[r2SCAN+rVV10] (2×1)-reconstructed Ge(100) surface with each dimer atom capped by a single H, etch step (*Ge)2(*GeH)GeH + CF2(g) → (*Ge)2GeH-CF2-*GeH (CF2 inserting into the Ge-Ge dimer bond), in-plane cell area of 1.28 nm²: length of the new Ge-C bond in the product (shorter of two) = 2.02 Å, length of the new Ge-C bond in the product (longer of two) = 2.02 Å